* a-InGaZnO (In:Ga:Zn = 2:1:1), Ga atom (bonded to 5 O; to 4 O without the defect; 3.97 Å from the defect) at interstitial H (charge -1; as a hydroxyl; nearest metals In at 2.4 Å, Ga at 2.5 Å, In at 2.8 Å, In at 2.8 Å and In at 3.2 Å): HSE06 on r2SCAN geometries (remark: such values missed their lab check; a learned potential made the glass; it may ionize in a larger cell; metals trap two of the electrons, and in HSE06 such forms are almost never as stable as charge +1; includes a lasting rearrangement of the glass) ⁷¹Ga quadrupolar coupling constant C_Q -13.7 MHz
* wurtzite AlN (P63mc), Y on Al's site next to interstitial H, charge 0, spin 1/2, about Cs symmetry, nucleus: N with 4 Al at 1.89 to 1.93 Å and 1 H at 2.04 Å, 2.04 Å from the atom with the most spin, mean of 2 alike: r2SCAN on HSE06 geometries (remark: this charge is never the stable one) quadrupolar coupling constant C_Q for nitrogen-14 0.32 MHz, N↑ − N↓ in the atom's Voronoi cell 0.089 electrons
* SiHI₂ adsorbed on Si-terminated MnP-structured RhSi(011) (b < a < c) precovered with 8.2 I nm⁻², 1.58 nm² cell: RPBE//rev-vdW-DF2 (remark: the same calculation in rev-vdW-DF2 missed its lab check on clean surfaces; the layer rearranges into a higher form than its reference, and a lower one may exist) ΔE_f (vs. HI(g), SiH₄(g), H₂(g)) 1.58 eV
* a-InGaO (In:Ga = 1:2), O atom (bonded to 3 Ga; 3.21 Å from the defect) at an O vacancy holding two H (charge +2; as one H on metal and a hydroxyl; the missing O was bonded to 2 In and 1 Ga; nearest metals Ga at 1.9 Å, In at 2.7 Å, Ga at 3.0 Å, Ga at 3.2 Å and In at 3.4 Å): r2SCAN (remark: such values missed their lab check; a learned potential made the glass) ¹⁷O NMR quadrupolar coupling parameter C_Q 6.24 MHz, EFG asymmetry parameter η 0.12
* cubic Dy2O3, iron atom occupying a dysprosium lattice site, on the 8a site with 6 O neighbours at a mean 2.28 Å: HSE06 (remark: this method missed its lab check on levels) 300 K emission peak width (FWHM) for capture of a VBM hole by the -1 charge state 0.68 eV
* (101) face of α-cristobalite (SiO₂) bearing 4.9 single silanols (≡Si–OH) per square nanometre, reaction O-H* + WCl6 → O-WCl5* + HCl (first ligand exchange), 1.63 nm² cell: transition-state theory on r2SCAN+rVV10 (remark: this method missed its lab check on barriers; a lower path may exist) log10(k_f/s⁻¹) at 300 °C starting from the adsorbed pre-reaction complex 4.4, log10(k_f/s⁻¹) at 400 °C starting from the adsorbed pre-reaction complex 5.5
* gaseous SiHF, name: fluorosilylene: G0W0@ωB97X-D3(BJ)//ωB97X-D3(BJ) (remark: not checked against measurements) binding energy of occupied level 6 counted down from the HOMO, degenerate levels counted once 37.3 eV
* clean Ge(001)-(2×1) surface, reaction Si(SiH3)4(g) → Si(SiH3)3* + SiH3* (dissociative adsorption; the two halves go to facing atoms of two dimer rows) at whichever two nearby dimer atoms give the lowest path (bare Ge and bare Ge), 2.56 nm² cell: HSE06-D3(BJ)//r2SCAN+rVV10 (remark: r2SCAN+rVV10 missed its lab check on barriers) activation energy from the adsorbed state 0.92 eV, E_TS relative to separated reactants -0.45 eV, reverse reaction barrier 1.94 eV, maximum uphill energy along the reaction pathway, from any state to any later one 0.92 eV
* As vacancy near the interface of Al₂O₃ on an As-terminated In₀.₅Ga₀.₅As(001) surface, 6.8 Å into the In0.5Ga0.5As from interface 1, the upper As-terminated (001) face of In0.5Ga0.5As against Al2O3, at a site bonded to 2 Ga + 2 In: HSE06 (remark: one site in one model) total spin magnetic moment (q = -1) 0.00 μ_B, d_min(Ga-In) across the vacancy, q = -1 2.86 Å
* interstitial O near the interface of orthorhombic Hf0.5Zr0.5O2(100) on amorphous SiO2, 0.1 Å into the orthorhombic Hf0.5Zr0.5O2 from interface 1, bonded to 2 Hf + 1 Zr at charge +1, bonded to 1 Hf + 1 Si + 1 Zr at charge -2: HSE06 (remark: one site in one model; the defect moves or rebonds away from this site; this method missed its lab check) U_eff = E(q+1) + E(q−1) − 2E(q) at q = 0 0.94 eV, U_eff = E(q+1) + E(q−1) − 2E(q) at q = -1 -1.18 eV
* MgO(111) with a bridging OH density of 13.1 nm⁻², band of the bend of OH bonded to three Mg (the highest in wavenumber of 4 such; one mode per cell) at the reacting site after the step O-H* + Hf(NMe2)4 → O-Hf(NMe2)3* + HNMe2, 0.9 nm² cell: PBEsol (remark: not checked against measurements; the product may have lower forms) infrared intensity per cell for polarization perpendicular to the surface 9.7 km/mol
* β-silicon nitride, N vacancy neighboring O at the N position (V_N–O_N), on the N site with 3 Si neighbours at a mean 1.73 Å and the N site with 3 Si neighbours at a mean 1.74 Å, net spin 0 μB at charge 0 and 1 μB at charge -1, in a metastable form at charge -1: HSE06 (remark: such barriers missed their lab check, and real ones can be far lower) electron capture barrier from Marcus theory (initial charge state 0) 0.02 eV
* GaP (F-43m) with Si on 3.12% of the P sites (7.7×10²⁰ cm⁻³), periodic array of neutral dopants, at the undoped r2SCAN lattice, no spin-orbit coupling: TASK on r2SCAN geometries (remark: not checked against measurements) rms hole–defect scattering matrix element of the dopant multiplied by supercell volume Ω, for q = 0.58 Å⁻¹ at 0.27 eV from the valence band maximum 100 eV Å³
* Tb-doped, O-deficient tetragonal Hf₀.₅Zr₀.₅O₂ (P42/nmc) with Tb on 6.25% of cation sites and compensating vacancies on 1.56% of O sites, stress-free, one quasi-random Hf15Zr15Tb2O63 cell: LDA (remark: the same calculation in r2SCAN+rVV10 missed its lab check) energy difference from the polar Pca2_1 phase, E − E(Pca2_1) 1.1 meV per formula unit
* S adsorbed on clean Au(100), coverage 3.0 nm⁻², removal of one surface atom as Au(g), 1.34 nm² cell: rev-vdW-DF2//r2SCAN+rVV10 (remark: not checked against measurements; an upper bound) E_removal (easiest site found, any ligands from the surface) 3.54 eV
* W (tungsten) (Pm-3n, No. 223), A15 structure, in shear on (001) along [110], other stresses relaxed: r2SCAN (remark: this method missed its lab check; the structure may change to another form before the highest stress; in r2SCAN an instability sets in before the peak) ideal shear strength (first maximum of the true stress) 23.2 GPa, τ_ideal/G 0.215
* reaction Me-amd* → CH3CNCH3* + CH3N* on Co/Si-terminated CoSi2(110), Me-amd: N,N'-dimethylacetamidinate: r2SCAN+rVV10//rev-vdW-DF2 (remark: not checked against measurements) ΔE_rxn (species adsorbed separately) -0.71 eV
* bare rutile SnO2(110), ligand transfer O* + Htfac → O-H* + tfac* (tfac = trifluoroacetylacetonate), which hands tfac to a top Sn atom (originally bonded to 5 O), 1.29 nm² cell: ωB97M-V//r2SCAN+rVV10 (remark: not checked against measurements; sensitive to the slab's thickness) adsorption energy before reaction (negative if bound) -2.07 eV, reaction energy from the separated reactants to the product -3.41 eV
* gaseous TeO2(OH), name: hydroxodioxotellurium: G0W0@ωB97X-D3(BJ)//ωB97X-D3(BJ) (remark: not checked against measurements) binding energy of occupied level 7 counted down from the HOMO, degenerate levels counted once 13.3 eV, binding energy of occupied level 8 counted down from the HOMO, degenerate levels counted once 14.6 eV, binding energy of occupied level 9 counted down from the HOMO, degenerate levels counted once 14.8 eV, binding energy of occupied level 10 counted down from the HOMO, degenerate levels counted once 15.1 eV, binding energy of occupied level 11 counted down from the HOMO, degenerate levels counted once 15.5 eV, binding energy of occupied level 12 counted down from the HOMO, degenerate levels counted once 17.2 eV
* amorphous In-Ga-Zn oxide (In:Ga:Zn = 3:1:1), O atom (bonded to 1 In, 1 Ga and 1 Zn; 2.41 Å from the defect) at an O vacancy with one H 2.2 Å away (charge -1; as H on metal; the missing O was bonded to 4 In; the metals nearest to the vacant site are In at 1.8 Å, In at 2.0 Å, In at 2.4 Å, In at 2.6 Å and In at 3.7 Å): HSE06 on r2SCAN geometries (remark: such values missed their lab check; a learned potential made the glass; it may ionize in a larger cell; metals trap two of the electrons, and in HSE06 such forms are almost never as stable as charge +1; the sign means little, as η is near 1) ¹⁷O NMR quadrupolar coupling parameter C_Q -5.18 MHz
* monoclinic zirconium dioxide, N at the O position neighboring La at the Zr position (N_O–La_Zr), charge +3, spin 1/2, on the O site with 3 Zr at a mean 2.09 Å, about C1 symmetry, nucleus: N with 2 O at 1.34 to 1.36 Å, 2 Zr at 2.54 to 2.58 Å and 1 La at 3.00 Å, part of the defect and with the most spin: HSE06 smallest-magnitude principal value of the ¹⁴N hyperfine tensor 0.86 MHz, ¹⁴N principal hyperfine coupling constant (middle by magnitude) 2.48 MHz, ¹⁴N HFC tensor principal value of greatest magnitude 124 MHz, core polarisation term of the ¹⁴N isotropic HFCC -40.4 MHz
* Ag diffusion along the Σ5 (001) twist grain boundary in fcc Cu: r2SCAN (remark: this method missed its lab check) excess energy of Ag on a substitutional site over the most favorable Ag configuration there 0.00 eV, energy of the Ag_Cu–V_Cu pair relative to the most stable Ag state there 0.46 eV, ΔE of the Ag interstitial or interstitialcy vs. the most stable Ag configuration there 0.66 eV
* a-InGaO (In:Ga = 1:5), In atom (with a share of the trapped electrons; neighbours O at 2.18, 2.19, 2.19, 2.21 and 2.53 Å; nearest metal In at 2.86 Å; 3.7 Å from the defect) at interstitial H (charge -1; as a hydroxyl; nearest metals Ga at 2.5 Å, Ga at 2.6 Å, Ga at 2.8 Å, Ga at 3.0 Å and Ga at 3.2 Å): LAK ΔSCF on r2SCAN geometries (remark: not checked against measurements; a learned potential made the glass; metals trap two of the electrons, and in HSE06 such forms are almost never as stable as charge +1; includes a lasting rearrangement of the glass; without the cell's charged background, about 0.2 eV higher per unit of positive charge) ΔBE(In 3d) relative to the In mean in the defect-free film -0.35 eV
* Ga on Zr's site in amorphous Zr41Si11N48, mean over sites: RPBE on r2SCAN geometries (remark: not checked against measurements; a learned potential made the glass; sites were chosen for an easy hop of the host's atom) migration barrier into a neighboring Zr vacancy 0.70 eV
* NiSi (nickel monosilicide) (Pnma, No. 62), random distribution of Pd on the Ni sublattice, 3.1 per 100 lattice sites, or 6% of the Ni sites: PBEsol typical nearest-neighbor distance d(Pd–Pd) 4.17 Å, typical d_NN(Pd→Ni) 2.68 Å, typical d_NN(Pd→Si) 2.36 Å, typical nearest-neighbor distance d(Ni–Ni) 2.65 Å, typical d_NN(Ni→Si) 2.27 Å, typical nearest-neighbor distance d(Si–Si) 2.64 Å
* a-InZnO (In:Zn = 1:2), O atom (neighbours Zn at 1.99 Å (which has 3 O), Zn at 2.01 Å (4 O), In at 2.14 Å (5 O), In at 2.19 Å (6 O); 3.48 Å from the defect) at an O vacancy (charge +2; the missing O was bonded to 2 In and 1 Zn; nearest metals In at 2.1 Å, Zn at 2.2 Å, In at 2.3 Å, Zn at 2.6 Å and Zn at 3.2 Å), 1 eV broadening, energy scale calibrated to ZnO's measured peak: r2SCAN with half a core hole (remark: such values missed their lab check; a learned potential made the glass) photon energy at which the O K-edge absorption cross section first reaches 0.25 Mb 531.16 eV, E_centroid (O K-edge XAS, 528–548 eV) 538.57 eV, E_peak (O K-edge XAS, peak 1 of 3) 533.7 eV, energy position of oxygen K-edge XANES peak 2 of 3 537.5 eV, E_peak (O K-edge absorption, peak 3 of 3) 541.0 eV
* amorphous In-Zn oxide (In:Zn = 1:1), O atom (bonded to 1 In and 2 Zn; 3.27 Å from the defect) at an O vacancy holding one H (charge +1; as H on metal; the missing O was bonded to 1 In and 2 Zn; nearest metals Zn at 1.8 Å, Zn at 1.9 Å, In at 2.4 Å, In at 3.4 Å and Zn at 3.5 Å): HSE06 on r2SCAN geometries (remark: such values missed their lab check; a learned potential made the glass) ¹⁷O NMR quadrupolar coupling parameter C_Q 4.61 MHz
* monolayer ZrS₂ supported by a polar CuGaP₂Se₆ monolayer, √3×√3 on 1×1 cells, rotated by 30°, the polar layer strained to fit, the polar layer's dipole away from ZrS2, which lies on its side without the Cu: HSE06-D3(BJ) on r2SCAN+rVV10 geometries (remark: not checked against measurements) electrostatic potential step ΔV (upper minus lower vacuum) -0.396 V
* diffusion of the pair of substitutional Mg and a vacancy on Ru sites in bulk CsCl-type RuAl: r2SCAN (remark: not checked against measurements) migration energy 2.34 eV
* alpha-Al2O3 (R-3c), Ca on Al's site next to Ca on Al's site, charge -1, spin 1/2, about C1 symmetry, nucleus: Ca with 6 O at 2.08 to 2.34 Å, part of the defect, 2.12 Å from the atom with the most spin: PBEsol on HSE06 geometries ⁴³Ca quadrupolar coupling constant C_Q -4.78 MHz, N↑ − N↓ in the atom's Voronoi cell 0.018 electrons
* the reaction N2O* → NO* + N* on Ru(0001) precovered with 5.9 Cl per nm², 1.02 nm² cell: optB88-vdW//rev-vdW-DF2 (remark: the same calculation in rev-vdW-DF2 missed its lab check on clean surfaces' barriers) forward activation barrier from the adsorbed reactant 0.16 eV, reverse reaction barrier with respect to separately adsorbed products 2.11 eV, TS energy vs. gas-phase reactant -0.62 eV, TS energy shift, covered minus clean surface, gas-referenced 0.53 eV
* Al(C₂H₅)₂F* decomposition to Al(C₂H₅)₂* + F* on Ni₂Al₃(10-11): non-spin-polarized r2SCAN+rVV10//rev-vdW-DF2 (remark: the same calculation in rev-vdW-DF2 missed its lab check; these minima needn't be the lowest) forward activation energy from the local minimum immediately preceding the transition state 0.385 eV, reverse activation energy relative to the adjacent product-side local minimum 0.553 eV